First-principles data

Calculations on a 2-atom Nb cluster on bare MgO(100) (lowest heaped or upright form) with r2SCAN+rVV10 (remark: the heaped form may be barely stable, or a saddle) yield a closest Nb···Nb contact within the cluster of 2.04 Å, a shortest adsorbate–O(surface) distance of 2.21 Å, a cluster net charge from Bader analysis of -0.05 e, a Hirshfeld net spin population N↑ − N↓ of the cluster of 2.2 Bohr magnetons and a cluster–support adhesion energy, E_adh (gas-phase cluster fixed in the adsorbed geometry as reference, positive for binding) of 1.22 eV.